Simulation summary

Q: What does r²SCAN give for NpB₆ [#221]?
A: The largest sphere-integrated spin magnetic moment is 3.79 μB.

Task: estimate the r2SCAN+U+rVV10 result for NaMnIn₂Cl₅ [#36].
Answer: largest sphere-integrated spin magnetic moment 4.38 μB and E(best non-AM order) − E(best AM order) -15 meV per magnetic atom

Q: What does r2SCAN+rVV10 give for K3Ba2NpSe6 [C2/m]?
A: The largest sphere-integrated spin magnetic moment is 2.66 μB.

Task: estimate the r²SCAN result for Sr₂AgF₈ [#71].
Answer: largest sphere-integrated spin magnetic moment 0.46 μB

Task: estimate the r2SCAN+U+rVV10 result for Rb₂FeI₄ [#4].
Answer: largest sphere-integrated spin magnetic moment 3.58 μB, mean spin splitting ⟨ΔE_s⟩ of the filled bands (topmost 1 eV) 0.010 eV, average spin splitting in the lowest 1 eV of unoccupied states 0.004 eV and E(best non-AM order) − E(best AM order) -0.1 meV per magnetic atom

Q: What does r²SCAN give for NiTa₃S₆ [#182]?
A: The largest sphere-integrated spin magnetic moment is 1.19 μB, the mean spin splitting ⟨ΔE_s⟩ of the filled bands (topmost 1 eV) is 0.027 eV, the average spin splitting in the lowest 1 eV of unoccupied states is 0.012 eV, the maximum spin polarisation of the current is 0.0 % and the E(best non-AM order) − E(best AM order) is 4.9 meV per magnetic atom.

Q: What does r²SCAN give for YbFeB₄ [#55]?
A: The largest sphere-integrated spin magnetic moment is 1.35 μB and the E(best non-AM order) − E(best AM order) is -13 meV per magnetic atom.

Task: estimate the r²SCAN result for CePt5 [P6/mmm].
Answer: largest sphere-integrated spin magnetic moment 0.87 μB